Computed values

## CrBO4 (space group I-4), (100) surface, 4.6 Å film
HSE06 results
CBM depth below vacuum: 5.92 eV

## rhombohedral Zr3HfS8 (space group R-3m, #166), freestanding sheet, 3 ML
r2SCAN+rVV10 results
CBM depth below vacuum: 5.40 eV

## Sb2SSeTe, freestanding sheet
TASK results
CBM depth below vacuum: 4.02 eV

## orthorhombic SnPb4Te5(100) surface (space group Immm, #71), 9.1 Å thick
PBEsol results
CBM depth below vacuum: 3.91 eV